Simulation summary

With MACE-MPA-0 (machine-learned potential), we obtain for CaSi (calcium monosilicide) (P63/mmc) an energy difference ΔE with respect to the Cmcm phase of 514.5 meV/atom.